Computed values

Q: What does HSE give for Zn_{Si}–V_{Si} in elemental silicon (charge state -2, S = 1, approximately C_3v symmetry) (remark: such values missed their lab check; not corrected for spin contamination)?
A: The electron spin dipole-dipole part of the fine-structure parameter D is 664 MHz and the magnitude of the zero-field splitting parameter E (spin-spin contribution only) is 0.00 MHz.

Task: estimate the rev-vdW-DF2 result for CCCCC adsorbed on Ni/Si-terminated NiSi(111) (remark: the surface itself rearranges).
Answer: d(C_ads–Si_surf), shortest 1.89 Å, d(C_ads–Ni_surf), shortest 2.03 Å and d_max(C-C) within the adsorbate 1.48 Å

Task: estimate the rev-vdW-DF2//r2SCAN+rVV10 result for the reaction Hf(NMe2)4 → Hf(NMe2)3* + NMe2* (Hf(NMe2)4 = tetrakis(dimethylamido)hafnium) at a full inhibitor layer of pyrrole (bound by pyrrole → C4H4N* + ½ H2; 4.0 per nm²) on bare Cu(111) (1.48 nm² cell) (remark: not checked against measurements; the inhibitors move aside, over an unknown barrier).
Answer: ΔE_TS (vs. separated reactants) 0.21 eV, activation barrier from the adsorbed state 0.95 eV and reaction energy from the separated reactants to the adsorbed products -0.63 eV

Q: What does r2SCAN with semicore states give for an O atom (bonded to 1 In, 1 Ga and 2 Zn at 1.84 to 2.23 Å) in low-density non-crystalline InGaZnO4 (mass density 5.53 g/cm³) (quenched structure 4, no defects) (remark: such values missed their lab check; a learned potential made the glass)?
A: The ¹⁷O NMR quadrupolar coupling parameter C_Q is -3.13 MHz.

Task: estimate the r²SCAN result for H interstitial in amorphous In-Ga-Zn-O (In:Ga:Zn = 2:1:2) (q = -1, H attached to an O that binds Zn at 1.92 Å, In at 2.45 Å and In at 2.60 Å, with the second-nearest O 1.73 Å from H) (remark: a learned potential made the glass; this method's wavenumbers just missed their lab check).
Answer: O-H stretching frequency in the harmonic approximation 3182 cm^-1, d(O–H) 0.992 Å and Bader charge on H 0.62 e

Q: What does rev-vdW-DF2 give for CH3OH on the Ru/Si-terminated CsCl-type RuSi(110) surface?
A: The d(O_ads–Ru_surf), shortest is 2.31 Å, the d(C–H) in the adsorbate is 1.10 Å, the d(C–O) in the adsorbate is 1.45 Å and the d(O–H) in the adsorbate is 0.98 Å.

Task: estimate the DFT-LDA result for Sc-doped wurtzite AlN with Sc on 16.7% of cation sites ((0001) epitaxial film, +1% biaxial strain, alloy modeled by one Al40Sc8N48 SQS) (remark: the same calculation in r2SCAN+rVV10 missed its lab check).
Answer: k_t^2 19.8 %

Q: What does r2SCAN+rVV10 give for B-doped AlN in the planar-constrained layered hexagonal phase (16.7% cation substitution, dopants sequentially filling neighboring (0001) planes) (variable-cell relaxation to zero stress, Al40B8N48 supercell) (remark: not checked against measurements)?
A: The cell length a is 3.184 Å and the unit-cell dimension along the c axis is 4.439 Å.

Q: What does B2GP-PLYP-D3(BJ)//ωB97X-D3(BJ) give for the appearance of Cl⁺ from gaseous CoCl2(NH3) under electron impact (co-products: CoCl(NH3) + 2 e⁻) (remark: not checked against measurements; spin-contaminated)?
A: The reaction threshold energy from thermochemistry at 0 K is 16.32 eV.

Q: What does r2SCAN+rVV10 on rescaled rev-vdW-DF2 geometries give for B in place of one Si atom in the top plane of the Si-terminated hexagonal MoSi2(10-11) surface (B relaxes off the site) (remark: the same calculation in rev-vdW-DF2 missed its lab check on pure metals; metastable, as a structure with a displaced host atom lies lower)?
A: The E_form(B_Si) with respect to BH3(g) − 3/2 H2(g) and solid Si is 0.09 eV and the seg. energy (ref. like site at depth 4.5 Å, negative favors this site) is -0.41 eV.

Q: What does optB88-vdW//r2SCAN+rVV10 give for the reaction [C2H3O2]* + WCl5 → Cl* + [C2H3O2]WCl4* at a full inhibitor layer of acetic acid (bound by AcOH → C2H3O2* + ½ H2; 5.6 per nm²) on pristine TiN(100) (1.78 nm² supercell) (remark: not checked against measurements; an unconfirmed saddle; the adsorbed precursor is ionized, so this holds only at about one per cell)?
A: The activation barrier from the adsorbed state is 0.87 eV.

Task: estimate the DD-PBE0 on HSE06 geometries result for Si_{Hf}–V_{O} in m-hafnium(IV) oxide (charge -1, spin 1/2, on the O site with 3 Hf at a mean 2.08 Å, about C1 symmetry, nucleus: Hf with 6 O at 2.02 to 2.20 Å, 3.42 Å from the atom with the most spin).
Answer: spin density integrated over the atom's Voronoi cell 0.040 electrons

Q: What does r2SCAN+rVV10 give for the reaction O-H* + MoCl5 → O-MoCl4* + HCl at a full inhibitor layer of isopropanol (bound by iPrOH + OH* → C3H7O* + H2O; 3.6 per nm²), less one molecule per cell, on a-Al2O3 (7.2 OH/nm²) (1.11 nm² supercell) (remark: one patch of a glass that a learned potential made; the slab has a lower form)?
A: The Bader net atomic charge of the reacting O at the saddle point is -1.26 e, the Bader net atomic charge of the reacting H at the saddle point is 0.49 e, the Bader net atomic charge of the reacting Mo at the saddle point is 2.19 e and the Bader net atomic charge of the reacting Cl at the saddle point is -0.49 e.

Task: estimate the HISS result for the N2 interstitial in amorphous Ga-Zn oxide with a cation ratio of Ga:Zn = 1:5 (adjacent to a void, where the charge 0 state is an N2 molecule with one N bound to Zn (2.44 Å) and one bound to no metal, Fermi energy at the conduction band edge, relative to gaseous N2) (remark: a learned potential made the glass; not checked against measurements; without dispersion; one site in one model).
Answer: defect formation energy E^f[X^q] for q = 0 0.99 eV

Task: estimate the PBE0-D4//rev-vdW-DF2 result for the sublimation Cu2(C10H17N2)2(s) → Cu2(C10H17N2)2(g) (C10H17N2 has SMILES CC1(C)CC2CC(C)(C)[N-]C2=N1) (4-formula-unit primitive cell of the Pbca molecular solid) (remark: the same calculation in rev-vdW-DF2 missed its lab check on differences between like compounds).
Answer: ΔE_sub (static, no vibrations) 137.5 kJ mol⁻¹, Δ_subH at 298 K 135.0 kJ mol⁻¹ and ΔE_disp (D4 part of the static sublimation energy) 149.3 kJ mol⁻¹

Task: estimate the r2SCAN ΔSCF on r2SCAN+rVV10 geometries result for a C atom (in C8H13Pt; bonded to 3 H and C) of the adsorbed product of the step Pt(MeCp)Me3 → Pt(MeCp)Me2* + Me* on pristine Ir(111) (areal coverage of 0.98 per square nanometer) (remark: not checked against measurements; the product may have lower forms).
Answer: core-level C 1s binding-energy shift (relative to C bonded to 3 H and C in gaseous Pt(MeCp)Me3, after adding the adsorbate-free surface's work function) -0.85 eV, initial-state part of the C 1s shift (relative to C bonded to 3 H and C in gaseous Pt(MeCp)Me3, after adding the adsorbate-free surface's work function) 1.35 eV and final-state (screening) part of the C 1s shift (relative to C bonded to 3 H and C in gaseous Pt(MeCp)Me3, after adding the adsorbate-free surface's work function) -2.20 eV

Q: What does a mean-field microkinetic model on r2SCAN+rVV10//rev-vdW-DF2 (worse than guessing on published processes) give for thermal ALD of Mo on Mo(110) using Mo(CH2CHCHCH2)3 and CH3CH2OH (doses: 10 Pa for 2 s then 100 Pa for 10 s, with 5 s purges) (remark: this model missed its lab check; the precursor already loosens a ligand as it lands; the model has no sink for the precursor's carbon, so any that stays limits growth; no growth of Mo, with solid MoC favoured; that may be false, as this functional puts deposition too far uphill; not yet steady)?
A: The net Mo loading per cycle at T = 100 °C is 0.00 atoms/nm².

Task: estimate the HSE06-D3//r2SCAN+rVV10 result for AlMe2(OiPr) adsorbed on α-quartz SiO2(0001) with 9.7 geminal silanols per nm² (intact molecule, surface coverage 0.70 nm^-2) (remark: the same calculation in r2SCAN+rVV10 missed its lab check; counts from the monomer, though the vapour can be largely dimers).
Answer: energy of adsorption, negative when adsorption is favorable -1.55 eV

Task: estimate the r2SCAN+rVV10 result for the polar Pca2₁ phase of HfO2 with 3.12 cat.% Sc and 3.12 cat.% Nb (zero stress, single Hf30ScNbO64 SQS, single domain, axis 1 ∥ long axis, axis 3 ∥ P (fluorite reference)) (remark: not checked against measurements).
Answer: piezoelectric strain coefficient d33 -2.0 pm/V, piezoelectric strain coefficient d31 -2.8 pm/V, piezoelectric strain coefficient d32 -1.9 pm/V, piezoelectric strain coefficient d15 -2.6 pm/V, piezoelectric strain coefficient d24 6.7 pm/V and substrate-clamped piezoelectric response d33,f along c -3.43 pm/V

Task: estimate the rev-vdW-DF2 result for Ru occupying a single Si vacancy 0.6 Å below the δ-Ni2Si(100) surface with Ni termination (axes chosen so that b < a < c).
Answer: Ru height above the topmost atoms of the clean surface -1.22 Å, off-centre displacement of the ruthenium atom 0.62 Å, r(Ru–nearest Ni) 2.38 Å, r(Ru–nearest Si) 2.58 Å, Ru Bader charge -0.14 e and max. host atom displacement 0.36 Å

Task: estimate the PBEsol with a finer k-mesh on r2SCAN+rVV10 geometries result for a (001)-oriented LaNiO3/P4mm-BaTiO3/LaNiO3 heterostructure with LaO-terminated electrodes under short-circuit boundary conditions (TiO2-terminated film of 17 cation planes, cubic perovskite LaNiO3 electrodes coherently strained to the film, sharp interfaces, monodomain) (remark: the same calculation in r2SCAN+rVV10 missed its lab check; carriers spilled into the film in r2SCAN+rVV10, so barriers and fields reflect a pinned band edge, not the interface; includes any change in the interface's bonding).
Answer: change in electron barrier height on polarisation reversal (pointing away from the electrode minus towards it) 0.68 eV

Task: estimate the scalar-relativistic LDA result for a free pair of neutral hydrogen and nitrogen atoms (lowest-energy state found, with respect to the isolated atoms) (remark: not checked against measurements).
Answer: interatomic potential energy U(r) at r = 0.6 Å 7.271 eV, interatomic potential energy U(r) at r = 0.7 Å 1.017 eV, interatomic potential energy U(r) at r = 0.8 Å -2.108 eV and interatomic potential energy U(r) at r = 0.9 Å -3.549 eV

Task: estimate the r2SCAN+rVV10 result for β-Si3N4(0001) with 6.0 F and 6.0 NH per nm², after replacing 2.0 N per nm² by 3 F each (1.50 nm² cell) (remark: a rebuilt layer, which a real surface needn't reach).
Answer: pre-modification mean Bader charge, lifted surface Si bonded to 2 added F 3.27 e, mean net Bader charge after modification, lifted surface Si atoms bonded to 2 added F atoms 3.34 e, mean d(Si–N) of intact back bonds before modification (lifted surface Si bearing 2 added F) 1.715 Å and average length of the intact Si–N back bonds after surface modification (lifted surface Si bonded to 2 added F) 1.703 Å

Task: estimate the scalar-relativistic r2SCAN result for an isolated pair of neutral Zr and Os atoms (lowest electronic state found, the interaction energy over the bare nuclei's repulsion) (remark: not checked against measurements).
Answer: interatomic screening function at 0.35 Å separation 0.0818, interatomic screening function at 0.4 Å separation 0.0642, interatomic screening function at 0.45 Å separation 0.0506, interatomic screening function at 0.5 Å separation 0.0397, interatomic screening function at 0.6 Å separation 0.0253 and interatomic screening function at 0.7 Å separation 0.0169